First-principles data

r²SCAN+SOC gives Hf₂ZrCrN₄ (No. 47) a density of states within about 0.4 eV of the Fermi energy of 0.317 states/eV per atom, a maximum site-projected spin moment of 2.986 Bohr magnetons and a largest absolute orbital contribution to an atom's magnetic moment of 0.014 Bohr magnetons. LDA gives the point defect Va_Si[0] (site 5 of 11) in Ge₄Si₁₁C (No. 8) (cell size N_atoms = 32) a density of states within about 0.4 eV of the Fermi energy of 0.175 states/eV per atom. r²SCAN+rVV10 predicts that the point defect Snᵢ[0] in V₂SnO₆ (No. 162) (cell size N_atoms = 27) has a density of states within about 0.4 eV of the Fermi energy of 0.261 states/eV per atom, a spin polarization near the Fermi level of 88.93 %, a net spin magnetic moment per cell of 10 Bohr magnetons and a maximum site-projected spin moment of 1.512 Bohr magnetons. PBEsol gives the point defect Oᵢ[0] in Sr₃Zr₂RuO₉ (No. 123) (cell size N_atoms = 30) a density of states within about 0.4 eV of the Fermi energy of 0.258 states/eV per atom, a spin polarization near the Fermi level of -8.37 %, a net spin magnetic moment per cell of 5.742 Bohr magnetons and a maximum site-projected spin moment of 1.107 Bohr magnetons. HSE06 gives the point defect Fe_Co (next to 2 B) in Co₂₁Ga₂B₆ (No. 225) (1-in-21 replacement) (remark: doubtful: the cells may be in different spin or electronic states, so their differences needn't come from the stated change) a density of states within about 0.4 eV of the Fermi energy of 0.178 states/eV per atom, a spin polarization near the Fermi level of 4.72 %, a net spin magnetic moment per cell of 38.03 Bohr magnetons and a maximum site-projected spin moment of 3.240 Bohr magnetons. r2SCAN gives YCoSi (No. 129) a density of states within about 0.4 eV of the Fermi energy of 0.665 states/eV per atom. PBEsol predicts that the point defect As_Sn in D019 Ti₃Sn (No. 194) (1-in-6 replacement) has a density of states within about 0.4 eV of the Fermi energy of 1.183 states/eV per atom. HISS predicts that the point defect Cu_Au[0] (11-fold site) in MnAu₅Cu (No. 123) (cell size N_atoms = 28) has a density of states within about 0.4 eV of the Fermi energy of 0.188 states/eV per atom, a spin polarization near the Fermi level of -2.74 %, a net spin magnetic moment per cell of 19.42 Bohr magnetons and a maximum site-projected spin moment of 4.642 Bohr magnetons.